[r2SCAN on r2SCAN+rVV10 geometries] pristine Ta(110), surface Ta atom (bonded to 10 Ta, and to 2 C of the adsorbate; 0.1 Å above the adsorbate-free surface's top heavy atom; one of 3 alike) beside the adsorbed product of the step RuCp2 → Ru(C5H5)* + C5H5*, surface coverage 0.81 nm⁻² (remark: the product may have lower forms): initial-state Bader charge of Ta (no core hole) = 0.31 e, Bader charge of Ta with the core hole (hole charge included) = -0.42 e, CLS_max − CLS_min for Ta 4f7/2 over like atoms (initial state) = 0.27 eV
[DFT-r2SCAN] palladium silicide Pd2Si [P-62m, No. 189], Ta diffusing by the vacancy mechanism, substitutional on the Pd site, paired with V_Pd: net atomic charge of Ta from Bader analysis, lowest-energy state = 1.33 e, magnetic moment of the tantalum atom in the minimum-energy configuration = 0 μ_B, ground-state relaxation volume = -3.0 Å^3, shortest Ta–Si interatomic distance in the most stable configuration = 2.62 Å, shortest Ta–Pd interatomic distance in the most stable configuration = 2.76 Å